Simulation summary

crystal & symmetry & system & functional & remark & calculated band gap [eV] & experimental value \\
\hline
γ′-gallium selenide & - & at p = 1 GPa & rev-vdW-DF2 & - & 0.52 & GaSe (hexagonal) at ambient pressure: band gap = 2.03 eV (298 K) \\
Na₂CuBi & Cmcm & - & r2SCAN50+SOC & - & 2.52 & - \\
ordered In₀.₈Al₀.₂As₀.₈Sb₀.₂ & R3m & +1.5% shear, axes [11̄00] and [112̄0] & HISS & - & 0.88 & - \\
SnSi9 & Imm2 & on the lattice of GeSi9 & HSE06 & - & 0.67 & - \\
ZrPt₂Cu & I4/mmm & fixed TiPt₂Cu cell & r2SCAN & - & 0.00 & - \\
AgCuF6 & P312 & - & AM05+U & doubtful: the cell isn't fully relaxed & 0.05 & - \\
HfIn₃N₄ & Pm3̄m & biaxial ε∥ = +1.6%, (110) plane & r2SCAN & - & 0.00 & - \\
In₂S₂Te & I4₁md & - & DD-RSH-CAM & - & 2.92 & - \\
Na₂LiN₉ & C2/m & - & HSE06 & - & 5.20 & - \\
ordered Mg₀.₂₅Cd₀.₅Hg₀.₂₅Se & Amm2 & - & LDA & - & 0.21 & - \\
ScBr₃ (scandium bromide) & R3̄ & - & r2SCAN0 & - & 5.22 & optical gap = 3.5 eV (p to d band edge, approximate, optical absorption) \\
Cs₂GeF₂Cl₄ & I4/mmm & at p = 4 GPa & HSE06 & - & 4.09 & - \\